Q: What does RPBE give for the (010) surface of AgGeSiP3 (Cm)?
A: The E_ads of NH3 (RPBE) is -1.08 eV.

Task: estimate the RPBE result for the (211) face of Ni2B (I4/mcm) (slab: large).
Answer: E_ads of NH3 (RPBE) -0.71 eV and E_ads(H2O) − E_ads(NH3) (RPBE) 0.419 eV